Calculated properties

With rev-vdW-DF2, we obtain for the reaction RuO(hfac)* → Ru(hfac)* + O* on Ru(0001) (hfac: hexafluoroacetylacetonate) (remark: this method puts whole depositions too far uphill) a reaction energy relative to isolated adsorbed species, without coadsorbate interactions of -0.25 eV.
Calculations on the gas-phase dissociative ionization e⁻ + TiCp(OH) → Ti(OH)⁺ + Cp + 2 e⁻ with PBE0-D3(BJ)//ωB97X-D3(BJ) (remark: not checked against measurements; an electronic state is unsure) yield a thermochemical threshold at 0 K of 10.88 eV.
With RPBE, we obtain for sulfur at the coincidence-lattice interface of iridium (111) with the oxygen-terminated (0001) face of α-quartz SiO2 (one impurity atom per 0.83 nm², near-coincidence match of 13:4 surface cells, in-plane rotation 13.9°, misfit accommodated by straining SiO2 -0.4% and -0.4%) (remark: not checked against measurements; an idealized interface, with no sites tried inside the SiO2; the partner has distorted) a segregation energy at the most stable site, relative to a substitutional site in bulk Ir (negative = favorable segregation) of -2.59 eV.
With LAK ΔSCF on r²SCAN geometries, we obtain for an O atom (neighbours Ga at 1.84 Å (which has 4 O), Ga at 1.84 Å (4 O), Zn at 2.03 Å (4 O); 3.77 Å from the defect) at an O vacancy (charge 0; the missing O was bonded to 1 In and 2 Ga; nearest metals Ga at 1.9 Å, In at 2.2 Å, Ga at 3.0 Å, In at 3.0 Å and Zn at 3.5 Å) in non-crystalline InGaZnO4 (remark: not checked against measurements; a learned potential made the glass; includes a lasting rearrangement of the glass) an O 1s binding energy relative to the average for oxygen in the defect-free film of 0.26 eV.
With r2SCAN, we obtain for a C substitutional on Be (C_Be) in wurtzite BeO in P63mc a C–O nearest-neighbour bond length for charge +2 of 1.42 Å, an off-center displacement of C (charge state +2) of 0.00 Å, a C–O nearest-neighbour bond length for charge 0 of 1.47 Å, an off-center displacement of C (charge state 0) of 0.90 Å, a C–O nearest-neighbour bond length for charge -2 of 1.28 Å and an off-center displacement of C (charge state -2) of 1.71 Å.
Calculations on the gas-phase abstraction WOCl4 + SiCl3 → WOCl3 + SiCl4 with ωB97M-V//ωB97X-D3(BJ) (remark: this method missed its lab check on transition metals' reaction enthalpies; strong spin-orbit coupling is left out) yield an enthalpy of reaction at 298 K of -194.1 kJ mol⁻¹, a ΔG of reaction at 100 °C and 1 bar of -196.9 kJ mol⁻¹, a ΔG of reaction at 200 °C and 1 bar of -197.3 kJ mol⁻¹, a ΔG of reaction at 300 °C and 1 bar of -197.6 kJ mol⁻¹ and a ΔG of reaction at 400 °C and 1 bar of -197.9 kJ mol⁻¹.
Calculations on the gas-phase dissociative ionization e⁻ + MoCl5(SMe2) → MoCl4(SMe2) + Cl⁺ + 2 e⁻ with B2GP-PLYP-D3(BJ)//ωB97X-D3(BJ) (remark: not checked against measurements) yield a thermochemical threshold at 0 K of 14.80 eV.
With r²SCAN+rVV10, we obtain for a Cl atom (in Cl2HHfO; bonded to Hf, and to Hf of the surface) of the adsorbed product of the step O-HfCl3* + H2O → O-HfCl2(OH)* + HCl (earlier: HfCl4 binds at O-H and loses Cl as HCl) on hydroxylated monoclinic HfO2(-111) surface (2.3 terminal OH/nm², 2.3 bridging OH/nm²) (coverage 0.76 × 10¹⁴ cm⁻²) (remark: the product may have lower forms) an interatomic distance between bonded Cl and Hf atoms of 2.60 Å, an adsorbate–substrate bond distance d(Cl–Hf) of 2.76 Å and a height relative to the topmost heavy atom of the surface before adsorption of 0.9 Å.
Calculations on a Ni substitutional on Si (Ni_Si) in ordered Ge0.25Si0.75 in P-4m2 (ordered alloy, 1c site with 4 Si nearest neighbors at an average distance of 2.36 Å) with r2SCAN yield a number of unpaired electrons (q = 0) of 0.0, a number of unpaired electrons (q = -1) of 1 and an on-site magnetic moment of Ni in the -1 charge state, integrated over the PAW sphere of 0.32 μ_B.
With HSE06, we obtain for a F substitutional on O paired with a F substitutional on O (F_O–F_O) in α-quartz SiO2 in P3221 (charge +1, spin 1/2, about C1 symmetry, nucleus: O with 2 Si at 1.58 to 1.64 Å, 3.38 Å from the atom with the most spin) (remark: this charge is never the stable one) an integrated p spin density inside the atomic PAW sphere of 0.024 electrons.
Calculations on interstitial O paired with a F substitutional on C (O_i–F_C) in 4H-SiC (4H polytype, charge 0, spin 1/2, on the quasi-cubic site of C, about Cs symmetry, nucleus: Si with 1 F at 1.77 Å and 3 C at 1.84 to 1.85 Å, with the most spin, mean of 2 alike) with PBEsol on HSE06 geometries (remark: probably depends on the cell's size; the isotropic part lacks core polarization) yield a ²⁹Si isotropic hyperfine coupling constant of -41.8 MHz and an anisotropic part b of the silicon-29 hyperfine interaction (where A∥ = a + 2b) of -17.9 MHz.
Calculations on Ti6O in P-31c with r²SCAN+rVV10//rev-vdW-DF2 (remark: not checked against measurements) yield an E_form of -0.92 eV atom⁻¹.
With r2SCAN, we obtain for a freestanding 1.89 nm (110) film of AlRh in Pm-3m (9-monolayer film, J ∥ [001], 300 K) (remark: not checked against measurements) a ballistic conductance normalised to width of 12.8 G₀/nm, a specific ballistic conductance Gb/A of 0.525 ×10¹⁵ S/m², a ballistic G/A as a fraction of the bulk value of 1.12 and a ratio of electrical conductivity to that of the bulk for a common constant relaxation time of 0.915.
With r²SCAN on r²SCAN+rVV10 geometries, we obtain for an unsupported 8-cation-layer ZrO2 (101) slab cleaved from the centrosymmetric orthorhombic Pbcn phase (indexed in a 5.0 × 5.6 × 5.2 Å basis, double-sided H2O adsorption, 2 per side per 41 Å² cell) (remark: the same calculation in r2SCAN+rVV10 missed its lab check; the Pbcn crystal isn't quite a minimum; it may have no barrier to the lower form; rough, as the bare film leaves this phase; only metastable) an adsorption energy per H2O relative to the bare film (negative if favorable) of -1.148 eV.
With r²SCAN+rVV10, we obtain for SiMe3(NMe2) adsorbed on hydroxylated rutile SnO2(110), with 4.7 terminal OH and 4.7 bridging OH per nm² (coverage 0.78 × 10¹⁴ cm⁻², molecular state) an adsorbate charge state from Bader charge analysis (net charge, electron gain negative) of 0.07 e and an E_vac(after adsorption) − E_vac(before adsorption) of -0.39 eV.
With transition-state theory on HSE06-D3(BJ)//r²SCAN+rVV10, we obtain for (benzene)(1,3-cyclohexadiene)ruthenium adsorbed on amorphous TiO2 film surface with an areal OH density of 4.1/nm² (lateral cell area 1.46 nm², under 10 Pa of gas) (remark: not checked against measurements; one patch of a glass that a learned potential made) a log10 of the equilibrium site occupancy (fraction of sites) by the intact molecule at 250 °C, neglecting reactions of -2.3.
Calculations on the reaction H2O(g) → OH* + H* (dissociative adsorption) at neighbouring atoms of two dimers in one row (bare Si and bare Si) on clean Si(001)-(2×1) surface (cell cross-section 2.36 nm² parallel to the surface) with transition-state theory on HSE06-D3(BJ)//r²SCAN+rVV10 (remark: r2SCAN+rVV10 missed its lab check on barriers; the path was followed in a higher electronic state) yield a log10 k (s⁻¹) for barrier crossing from the adsorbed state, 1000 °C of 11.3.
Calculations on the Ru_Cu + N_i defect complex in Cu in Fm-3m (supercell of 108 sites, pair distance 1.86 Å, 4 shared host neighbours, N with 5 neighbouring Cu) with RPBE on rescaled r²SCAN geometries (remark: not checked against measurements) yield a binding energy Eb (positive values indicate an attractive interaction) of 0.648 eV.
With HSE06, we obtain for a Mn substitutional on Si (Mn_Si) in beta-Si3N4 in P63/m (ground-state configuration in each charge state) (remark: the supercell may bias an open shell's anisotropy; it may have changed its form; not checked against measurements) a change in defect formation energy at +2% biaxial strain in the (001) plane for charge state 0 of -183 meV.
Calculations on the reaction Si-O + HF → Si-F + H-O of one molecule with one Si-O bond in glassy Hf2Si2O5N2 (for one 1.62 Å Si–O bond selected for low transition-state energy, attacked Si coordinated by 3 O and 1 N, leaving O by 2 Si, Si–O–Si angle 132°) with r²SCAN on r²SCAN+rVV10 geometries (remark: the same calculation in r2SCAN+rVV10 missed its lab check on reaction energies; a learned potential made the glass; other bonds change too; the search is unsure in glasses with a metal; the molecule splits at another bond first; the attacked bond doesn't fully break) yield a reaction energy ΔE referenced to the isolated molecule and the bare glass, negative if favorable of -0.73 eV.
Calculations on an In atom (bonded to 5 O at 2.01 to 2.15 Å; 4.8 Å into the amorphous InGaZnO4 from the interface) in a stack of amorphous SiO2/amorphous InGaZnO4 heterostructure with r²SCAN ΔSCF on HSE06 geometries (remark: atoms' shifts narrowly missed their lab check; one small model of the interface) yield an In 3d core-level shift with respect to the mean binding energy in the a-InGaZnO4 interior of -0.12 eV.
Calculations on aqueous [Sn(OH)2(H2O)4]²⁺ (octahedral, singlet) with B3LYP-D4/C-PCM with 12 explicit outer waters yield a Sn–O(H) bond length (avg.) of 2.015 Å, a mean Sn–O(water) bond distance of 2.139 Å, an average number of hydrogen bonds donated to outer-sphere water molecules of 10 and an average number of hydrogen bonds accepted from outer-sphere water molecules of 4.
With detailed balance with unit sticking on r²SCAN+rVV10//rev-vdW-DF2, we obtain for AlClI2 adsorbate on the aluminum-terminated (001) face of θ-CuAl2 (remark: the same calculation in rev-vdW-DF2 missed its lab check on binding energies) a log10 k_des(200 °C) in s⁻¹ of -4.1, a log10 k_des(300 °C) in s⁻¹ of -0.5 and a log10 k_des(400 °C) in s⁻¹ of 2.0.
With PBE0-D3(BJ)/SMD//B3LYP-D4, we obtain for the aqueous-phase reaction between H3PO4 and GeH(OH)(GeH3)2 giving P(O)(OH)2(OGeH(GeH3)2) and H2O (1 mol dm⁻³ in pure water, undissociated forms, no explicit solvent) (remark: checked against only a few measurements) a Gibbs free energy of reaction at 25 °C of -13.5 kJ mol⁻¹.